{"compound": "Mo4S3Se4Te", "space_group": "Pm", "system": "+1% uniaxial strain along [010], other dimensions held", "method": "HSE06@PBE", "calculated minimum direct energy gap [eV]": 1.600}
{"compound": "orthorhombic Eu3TlAs3", "space_group": "Pnma", "method": "PBE+U", "cell length a [Å]": 13.04, "b-axis length [Å]": 4.473, "unit-cell parameter c [Å]": 14.26}